gaseous Nb(vinyl)F4, name: tetrafluoro(vinyl)niobium
functional: ωB97X-D3(BJ)
Nb-C distance (center to ligand): 2.111 Å
shortest Nb-F distance (center to ligand): 1.845 Å
longest Nb-F distance (center to ligand): 1.873 Å
smallest C-Nb-F angle: 85 degrees
largest C-Nb-F angle: 117 degrees
smallest F-Nb-F angle: 92 degrees

gaseous Nb(iBu)Cl4
functional: PBE0-D3(BJ)
Nb-C distance (centre to ligand): 2.146 Å
shortest Nb-Cl distance (centre to ligand): 2.260 Å
longest Nb-Cl distance (centre to ligand): 2.306 Å
intrinsic atomic orbital charge on the central Nb: 1.30 e
Bader charge on the central Nb: 2.32 e